Computed values

compound	symmetry	case	functional	remark	electron affinity (EA) [eV]
ordered ScSBr0.5I0.5	Pmm2	two-dimensional (2D) nanosheet, 2 layers	HSE06+D3	doubtful	3.96
Sr2YSbO6	P21/c	(010) surface, 5.9 Å film	GGA-PBEsol	-	2.65
ordered Ge0.75Si0.25(0 1 0)	Pmc2_1	20.6 Å film, hydrogen-capped	HSE12	-	3.33
AgHS(1 1 0)	Ama2	8.6 Å film	r²SCAN	-	3.57